Simulation summary

Task: estimate the GGA-PBEsol result for PtNi₂GeSi₂ (space group #6).
Answer: average volume per atom 13 A^3/atom

Task: estimate the GGA-PBEsol result for Y₂InGaO₆ (space group #187) (biaxial ε_∥ = +2%, (0001) plane).
Answer: lattice parameter a 3.662 Å, c lattice constant 11.54 Å, ρ 5.681 g cm⁻³, mean nearest-neighbour distance 2.063 Å, smallest first-neighbour distance of yttrium 2.293 Å and longest Y–X distance (X = first-shell neighbor) 2.314 Å

Task: estimate the GGA-PBEsol result for Sc₄InGaN₆ (space group #6).
Answer: Θ_D (elastic) 680.2 K

Task: estimate the revPBE result for RbBiO2 (space group C2/c) (remark: doubtful: it includes the strain energy of another functional's geometry).
Answer: ΔH_f -1.3 eV per atom

Task: estimate the GGA-PBE result for Ge₃N₄ (space group #220) (remark: doubtful: it includes the strain energy of another functional's geometry).
Answer: ΔH_f 0.1 eV per atom
Experimentally, Ge3N4 (phase not stated) has a formation enthalpy of -65.3 kJ/mol (298 K).

Task: estimate the SevenNet-0 (machine-learned potential) result for PbNi2O3 (space group Cmmm) (at 2 GPa) (remark: doubtful: it relaxed to a cell whose proportions differ from the given one's by over 8%).
Answer: average volume per atom 14 A^3/atom

Task: estimate the revPBE result for Hf₃CN₂ (space group #182).
Answer: N(E) within ~0.4 eV of E_F 0.272 states/eV per atom

Task: estimate the GGA-PBEsol result for ferruccite (NaBF₄) ([010], [001] shear strain component = +2.4%) (remark: without LO-TO splitting).
Answer: ω_max(Γ) 1086 cm^-1

Task: estimate the GGA-PBEsol result for In₅AlP₆ (space group #8) ([001] axis strained by -3%, remaining dimensions unchanged).
Answer: m_e* 0.09 mₑ

Q: What does PET-OMAD-S (machine-learned potential) give for ordered CdS₀.₆Se₀.₄ (space group #8) (biaxially strained by +3% in the (001) plane, cell otherwise fixed)?
A: The energy relative to the unstrained structure is 16.83 meV atom⁻¹ and the average in-plane stress (tensile positive) is 3.260 GPa.

Task: estimate the PW91 result for Mg₂CdZnO₄ (space group #123) (biaxial ε_∥ = -0.5%, (100) plane).
Answer: energy relative to the unstrained structure 0.409 meV atom⁻¹ and average in-plane stress (tensile positive) -1.194 GPa

Task: estimate the rigid-ion Morse (force field) result for K2NiF4-type Sr₂SnO₄ (space group #139) (biaxial ε_∥ = +1.6%, (110) plane).
Answer: average volume per atom 15 A^3/atom